Crystal & Space group & Method & Remark & Bulk modulus [GPa] \\
\hline
SrAu3Si2 & C2/m & DFT-PBEsol & - & 94 \\
tetragonal Zr-Pt-Cu compound Zr$_4$PtCu & I422, #97 & EAM (force field) & - & 120 \\
PtPd4Cu4 & I4/mmm & PET-OMat-S (machine-learned potential) & - & 163 \\
monoclinic Li$_3$Lu$_3$Se$_5$S & Cm, #8 & DFT-r2SCAN & - & 47 \\
orthorhombic Fe-Rh-Al compound FeRh$_2$Al$_8$ & Immm, #71 & MACE-MPA-0 (machine-learned potential) & not the ground state & 133 \\
CdHg3S2Se2 & Amm2 & DFT-PBEsol & - & 56 \\
tetragonal Hf-Mo-In compound Hf$_2$MoIn & P4/mmm, #123 & PET-OMAD-S (machine-learned potential) & - & 119 \\
orthorhombic niobium tungsten carbide NbW$_3$C$_4$ & Fmm2, #42 & DFT-PBEsol & - & 374 \\
tetragonal zirconium manganese germanide ZrMnGe & I4/mmm, #139 & DFT-PBEsol & - & 156 \\
RuCoCu & P-3m1 & SevenNet-0 (machine-learned potential) & - & 196 \\
tetragonal Ag-Cu compound Ag$_3$Cu$_7$ & P4/mmm, #123 & PET-MAD-S 1.6 (machine-learned potential) & - & 117 \\
orthorhombic TaMoWReSe$_8$ & Pmm2, #25 & rVV10 & doubtful: the cells may be in different spin or electronic states, so their differences needn't come from the stated change & 49 \\
tetragonal Y-Cu-Ag compound Y$_3$CuAg$_2$ & P4/mmm, #123 & PET-OMAD-S (machine-learned potential) & - & 70 \\
orthorhombic In$_3$P$_2$Sb & Cmc2$_1$, #36 & DFT-PBEsol & - & 56 \\
cubic barium magnesium oxide Ba$_3$MgO & Pm$\bar{3}$m, #221 & SevenNet-0 (machine-learned potential) & - & 35 \\
monoclinic Ga$_3$SiCP$_3$ & Pm, #6 & DFT-r2SCAN & - & 107 \\